DFT results

rock-salt InSe [Fm3̄m, #225], Lu_In, on 1 of 16 sublattice sites by hybrid DFT (HSE06) -> density of states within about 0.4 eV of the Fermi level 0.369 states/eV per atom
hexagonal Ni₅Si₃ [P6₃/mcm, #193], Fe_Ni (8-fold site), on 1 of 20 sublattice sites by AM05 -> density of states within about 0.4 eV of the Fermi level 0.392 states/eV per atom
rhombohedral FeMnBr₄ [R3̄m, #166], neutral Va_Br (next to 3 Fe), supercell size: 24 atoms by DFT-LDA (remark: doubtful: the cell, or its vacuum, may be too small for this result) -> density of states within about 0.4 eV of the Fermi level 0.335 states/eV per atom
HfSb [P213], Nb substituting for Hf, 1 in 16 by DFT (r2SCAN) -> density of states within about 0.4 eV of the Fermi level 0.386 states/eV per atom
orthorhombic Co₂Hf₅Sb [Fmmm, #69], neutral Va_Sb, supercell size: 32 atoms by vdW-DF2 -> density of states within about 0.4 eV of the Fermi level 1.120 states/eV per atom
tetragonal In₂Zr₉Sc [P4/mmm, #123], Cd_In, on 1 of 8 sublattice sites by OFR2 -> density of states within about 0.4 eV of the Fermi level 1.113 states/eV per atom
MgYSc2Zn4 [R-3m], La substituting for Y, 25% La by HSE12 -> density of states within about 0.4 eV of the Fermi level 0.461 states/eV per atom
Au2Ag [I41/amd], neutral Ag vacancy, 24-atom cell by N12 -> density of states within about 0.4 eV of the Fermi level 0.307 states/eV per atom
rhombohedral Cu₄Ag₅ [R3, #146] by r²SCAN+SOC -> density of states within about 0.4 eV of the Fermi level 0.274 states/eV per atom
monoclinic GaHf₄N₂ [P2₁/m, #11], neutral N_Ga, supercell size: 28 atoms by DFT (PBEsol) (remark: doubtful: it relaxed to a cell whose proportions differ from the given one's by over 8%) -> density of states within about 0.4 eV of the Fermi level 0.328 states/eV per atom
monoclinic Zn₅Au₂Pd [C2/m, #12], Ni_Pd, on 1 of 4 sublattice sites by DFT (r2SCAN) -> density of states within about 0.4 eV of the Fermi level 0.231 states/eV per atom
trigonal ZnC [P3̄m1, #164], neutral Va_Zn, supercell size: 36 atoms by r²SCAN+D3(BJ) -> density of states within about 0.4 eV of the Fermi level 0.158 states/eV per atom